Calculated properties

Formula; Case; Theory; Remark; Isotropic ²⁷Al HFCC [MHz]; Axial part b of the aluminum-27 hyperfine interaction (A∥ = A_iso + 2b) [MHz]
aluminum nitride; selenium-on-nitrogen substitution (SeN), charge 0, spin 1/2, about Cs symmetry, nucleus: Al with 4 N at 1.90 to 1.92 Å and 1 Al at 2.64 Å, 2.64 Å from the atom with the most spin, mean of 2 alike; DD-PBE0 on HSE06 geometries; the isotropic part lacks core polarization; 11.0; 9.17